formula  space group  system  method  remark  result
SrCuBi  P-6m2  (11-20) surface, 18.2 Å film  r2SCAN meta-GGA  -  ⟨dNN⟩ 2.862 Å; z_max − z_min of the slab's atomic positions 16.36 Å; separation of the closest pair of atoms 2.537 Å
(110)-oriented GeTe₂ surface  I-42d, tetragonal  slab thickness = 12.4 Å  DFT (PBEsol)  -  ⟨dNN⟩ 2.608 Å; z_max − z_min of the slab's atomic positions 10.49 Å; separation of the closest pair of atoms 2.577 Å
PtB  P-3m1  (10-10) surface, 10.6 Å film  r2SCAN meta-GGA  -  ⟨dNN⟩ 2.029 Å; z_max − z_min of the slab's atomic positions 8.607 Å; separation of the closest pair of atoms 1.893 Å
VScSb  -  (001) film, thickness ≈ 13 Å, indices referred to the ordered cell, Y substituted for the outermost Sc  DFT (PBEsol)  -  ⟨dNN⟩ 2.711 Å; thickness d from the bottommost to the topmost atom 11.35 Å; nearest-neighbour separation between a substitutional atom and the host film 2.998 Å
(001)-oriented Rh₂Cr surface  I4₁/amd, tetragonal  slab thickness = 5.6 Å  DFT (PBEsol)  -  ⟨dNN⟩ 2.590 Å; z_max − z_min of the slab's atomic positions 3.780 Å; separation of the closest pair of atoms 2.571 Å
(100)-oriented Pd₂YSi₂ surface  I4/mmm, tetragonal  slab thickness = 6.1 Å  r2SCAN meta-GGA  -  ⟨dNN⟩ 2.524 Å; z_max − z_min of the slab's atomic positions 4.422 Å; separation of the closest pair of atoms 2.369 Å
(11-20)-oriented Ga₃ZnY₂ surface  P3m1, trigonal  slab thickness = 4.3 Å  r2SCAN meta-GGA  -  ⟨dNN⟩ 2.678 Å; z_max − z_min of the slab's atomic positions 3.134 Å; separation of the closest pair of atoms 2.535 Å
(001)-oriented Ti₅CN₄ surface  I4/mmm, tetragonal  slab thickness = 10.6 Å  r2SCAN meta-GGA  -  ⟨dNN⟩ 2.066 Å; z_max − z_min of the slab's atomic positions 8.589 Å; separation of the closest pair of atoms 1.989 Å
(11-20)-oriented Mo₄NbTa₂Ti surface  R-3m, rhombohedral  slab thickness = 9.0 Å  r2SCAN meta-GGA  -  ⟨dNN⟩ 2.710 Å; z_max − z_min of the slab's atomic positions 6.738 Å; separation of the closest pair of atoms 2.674 Å
(11-20)-oriented MoTa₂N₃ surface  P-6m2, hexagonal  slab thickness = 8.7 Å  r2SCAN meta-GGA  -  ⟨dNN⟩ 2.126 Å; z_max − z_min of the slab's atomic positions 7.167 Å; separation of the closest pair of atoms 2.045 Å
(100)-oriented Ag₄Pd₅ surface  I4/mmm, tetragonal  slab thickness = 4.2 Å  r2SCAN meta-GGA  -  ⟨dNN⟩ 2.724 Å; z_max − z_min of the slab's atomic positions 2.853 Å; separation of the closest pair of atoms 2.641 Å
(10-11)-oriented TiCaO₃ surface  R-3, rhombohedral  slab thickness = 8.7 Å  HSE06 hybrid DFT  -  ⟨dNN⟩ 1.917 Å; z_max − z_min of the slab's atomic positions 8.230 Å; separation of the closest pair of atoms 1.742 Å
MgSO4  I41/amd  (110) surface, 11.6 Å film  HSE06 hybrid DFT  -  ⟨dNN⟩ 1.585 Å; z_max − z_min of the slab's atomic positions 11.11 Å; separation of the closest pair of atoms 1.464 Å
(110)-oriented ZnPdZrMg surface  F-43m, cubic  slab thickness = 9.2 Å  r2SCAN meta-GGA  -  ⟨dNN⟩ 2.715 Å; z_max − z_min of the slab's atomic positions 7.032 Å; separation of the closest pair of atoms 2.653 Å
(11-20)-oriented In₅Sr surface  P6/mmm, hexagonal  slab thickness = 10.3 Å  r2SCAN meta-GGA  -  ⟨dNN⟩ 3.114 Å; z_max − z_min of the slab's atomic positions 7.778 Å; separation of the closest pair of atoms 2.911 Å
(101)-oriented Sc₂As surface  P4/nmm, tetragonal  slab thickness = 13.9 Å  r2SCAN meta-GGA  -  ⟨dNN⟩ 2.762 Å; z_max − z_min of the slab's atomic positions 12.76 Å; separation of the closest pair of atoms 2.623 Å
(001)-oriented PtIrCa₄ surface  C2/c, monoclinic  slab thickness = 7.8 Å  r2SCAN meta-GGA  -  ⟨dNN⟩ 2.801 Å; z_max − z_min of the slab's atomic positions 6.196 Å; separation of the closest pair of atoms 2.609 Å
AuPdSrAs₂  -  (100) film, thickness ≈ 9 Å, indices referred to the ordered cell, Ag substituted for the outermost Au  DFT (PBEsol)  -  ⟨dNN⟩ 2.645 Å; thickness d from the bottommost to the topmost atom 6.869 Å; nearest-neighbour separation between a substitutional atom and the host film 2.598 Å
(111)-oriented Sn₃U surface  Pm-3m, cubic  slab thickness = 5.2 Å  DFT (PBEsol)  not the ground state  ⟨dNN⟩ 3.188 Å; z_max − z_min of the slab's atomic positions 2.854 Å; separation of the closest pair of atoms 3.177 Å
(110)-oriented Zn₃AuPt₂ surface  P4/mmm, tetragonal  slab thickness = 8.0 Å  r2SCAN meta-GGA  -  ⟨dNN⟩ 2.632 Å; z_max − z_min of the slab's atomic positions 6.332 Å; separation of the closest pair of atoms 2.557 Å
(010)-oriented Y₆AsSb₅ surface  C2/m, monoclinic  slab thickness = 6.4 Å  r2SCAN meta-GGA  -  ⟨dNN⟩ 2.971 Å; z_max − z_min of the slab's atomic positions 4.652 Å; separation of the closest pair of atoms 2.847 Å
(11-20)-oriented Al₆Au₃Co surface  P3m1, trigonal  slab thickness = 6.3 Å  r2SCAN meta-GGA  -  ⟨dNN⟩ 2.494 Å; z_max − z_min of the slab's atomic positions 4.607 Å; separation of the closest pair of atoms 2.341 Å
(010)-oriented AuKSe surface  Cmcm, orthorhombic  slab thickness = 16.3 Å  HSE06 hybrid DFT  -  ⟨dNN⟩ 2.730 Å; z_max − z_min of the slab's atomic positions 15.70 Å; separation of the closest pair of atoms 2.421 Å
(010)-oriented BiAuBaSe₃ surface  P2₁/m, monoclinic  slab thickness = 8.5 Å  DFT (PBEsol)  -  ⟨dNN⟩ 2.650 Å; z_max − z_min of the slab's atomic positions 8.006 Å; separation of the closest pair of atoms 2.404 Å
(11-20)-oriented InCuPd₂ surface  P3m1, trigonal  slab thickness = 4.4 Å  r2SCAN meta-GGA  -  ⟨dNN⟩ 2.566 Å; z_max − z_min of the slab's atomic positions 3.739 Å; separation of the closest pair of atoms 2.374 Å
Ni3Cu5In4  P-3m1  (10-10) surface, 11.1 Å film  r2SCAN meta-GGA  -  ⟨dNN⟩ 2.544 Å; z_max − z_min of the slab's atomic positions 10.51 Å; separation of the closest pair of atoms 2.490 Å
(100)-oriented InCo₂Hf₂ surface  P4/mbm, tetragonal  slab thickness = 7.1 Å  r2SCAN meta-GGA  -  ⟨dNN⟩ 2.574 Å; z_max − z_min of the slab's atomic positions 5.617 Å; separation of the closest pair of atoms 2.500 Å
(010)-oriented cotunnite-type MnF₂ surface  -  slab thickness = 10.5 Å  HSE06 hybrid DFT  not the ground state  ⟨dNN⟩ 2.071 Å; z_max − z_min of the slab's atomic positions 10.23 Å; separation of the closest pair of atoms 2.015 Å
(100)-oriented NiFeCaSi₂ surface  I-4m2, tetragonal  slab thickness = 9.7 Å  r2SCAN meta-GGA  doubtful  ⟨dNN⟩ 2.413 Å; z_max − z_min of the slab's atomic positions 8.137 Å; separation of the closest pair of atoms 2.225 Å
(11-20)-oriented PdSrTe surface  P-6m2, hexagonal  slab thickness = 9.2 Å  r2SCAN meta-GGA  -  ⟨dNN⟩ 2.794 Å; z_max − z_min of the slab's atomic positions 7.389 Å; separation of the closest pair of atoms 2.574 Å
Zr2AlSi2  -  (100) film, about 8 Å thick (on the ordered crystal's own axes), with In for the outermost Al  DFT (PBEsol)  -  ⟨dNN⟩ 2.609 Å; thickness d from the bottommost to the topmost atom 6.851 Å; nearest-neighbour separation between a substitutional atom and the host film 2.844 Å
BaRh2In  R-3m  (10-10) surface, 5.3 Å film  r2SCAN meta-GGA  -  ⟨dNN⟩ 2.629 Å; z_max − z_min of the slab's atomic positions 3.346 Å; separation of the closest pair of atoms 2.477 Å